Simulation summary

## orthorhombic CoNi2B (Pnma, No. 62)
DFT-PBEsol results
cell volume per atom: 9.1 Å^3/atom